Calculated properties

[r2SCAN] GeSe2 (germanium diselenide), aluminum replacing germanium in a sheet, 25% Al doping: WF = 5.50 eV
[PBE] NbMo5 (Cmmm), (0 1 0) slab, 20.0 Å slab: WF = 4.23 eV
[PBEsol] HfPtSi2 (Pmn2_1), (0 1 0) slab, 17.1 Å slab: WF = 3.80 eV
[PBE] YSc2N3 (P-3m1), (10-10) slab, 11.4 Å slab: WF = 3.62 eV
[PBE] Cu (copper), (0001) slab, approximately 15 Å thick, with Pd on the outermost Cu sites: WF = 5.22 eV
[PBE] Ti2SiGe (C2/m), (010) surface, 5.5 Å film: WF = 4.07 eV
[PBE] WGe2 (tungsten digermanide) (I4/mmm), (0 0 1) slab, 12.4 Å slab: WF = 4.46 eV
[r2SCAN] NiGe (nickel germanide), (100) slab, ca. 8 Å thick: WF = 4.79 eV
[PBEsol] alpha-iron, (1 1 0) slab, 9.8 Å slab: WF = 5.00 eV; vs measured: work function 5.05 eV (bcc, single crystal, (110) face)
[RPBE] NbSi2C3 (P3m1), (11-20) surface, 9.4 Å film: WF = 4.01 eV
[r2SCAN+rVV10] TiSi (titanium monosilicide) (Cmmm), (0 1 0) slab, 10.3 Å slab: WF = 3.69 eV
[PBE] Pd2GeSi (P2_1), (1 0 0) slab, 14.8 Å slab: WF = 4.53 eV
[PBEsol] Ti2NbN3 (I4/mmm), (1 1 0) slab, 8.6 Å slab: WF = 2.99 eV
[PBEsol] MgCd, (110) slab, approximately 8 Å thick, with Sc on the outermost Cd sites: WF = 3.46 eV
[r2SCAN+rVV10] CrTe (chromium monotelluride), (10-10) slab, approximately 10 Å thick, with Se on the outermost Te sites: WF = 4.68 eV
[PBEsol] RuIr (P-6m2), (11-20) surface, 5.4 Å film: WF = 4.81 eV
[PBEsol] NiSi, (100) film, about 8 Å thick, with Ge for the outermost Si: WF = 4.78 eV
[vdW-DF-C09] α-copper metavanadate, (1 0 0) slab, 10.0 Å slab: WF = 6.20 eV
[PBE] InSbSe3, phosphorus replacing selenium (next to 3 Sb) in a sheet, 4.76% P doping (remark: doubtful): WF = 5.63 eV
[PBE] epsilon-dititanium nitride (P4_2/mnm), (1 0 0) slab, 5.0 Å slab: WF = 3.35 eV
[LDA] Sn2S3Se, antimony replacing tin (next to 5 S and 1 Se) in a sheet, 1 of 12 replaced: WF = 5.72 eV
[AM05] MgZn, (100) film, about 8 Å thick ({11-20} on the underlying hexagonal axes): WF = 2.94 eV
[r2SCAN] monoclinic nickel diphosphide, (0 0 1) slab, 14.5 Å slab: WF = 5.10 eV
[PBEsol] Ta2NbSi6 (C222), (0 0 1) slab, 19.8 Å slab: WF = 4.15 eV
[PBEsol] TaCo2Al (P4/mmm), (1 1 0) slab, 3.9 Å slab: WF = 4.41 eV
[r2SCAN] FeAl (iron monoaluminide), (110) slab, approximately 8 Å thick, with Rh on the outermost Al sites: WF = 4.56 eV
[r2SCAN+rVV10] nickeline (NiAs) (P63/mmc), (10-10) surface, 6.3 Å film: WF = 5.17 eV
[LDA] YCI, two-dimensional crystal: WF = 4.64 eV
[PBEsol] hexagonal nickel(II) telluride, (10-10) slab, 13.8 Å slab: WF = 4.66 eV
[PBEsol+D3(BJ)] β-antimony tetroxide (C2/c), (0 0 1) slab, 9.1 Å slab: WF = 6.29 eV
[PBE] ζ-Nb4C3, (11-20) slab, 6.2 Å slab: WF = 3.62 eV
[LDA] beta-mercury, (1 0 0) slab, 13.3 Å slab: WF = 3.55 eV; vs measured: Hg (solid, R-3m): work function 4.49 eV (83 to 234 K, photoelectric threshold)